Computed values

MACE-MPA-0 (machine-learned potential) predicts that K$_3$CsS$_2$ (No. 72) has a transverse speed of sound in a polycrystal of 1.962 km/s and an elastic Debye temperature of 193.8 K.
GGA-PBEsol predicts that BiRh$_2$AsS$_2$ (No. 4) has a transverse speed of sound in a polycrystal of 2.975 km/s and an elastic Debye temperature of 379.1 K.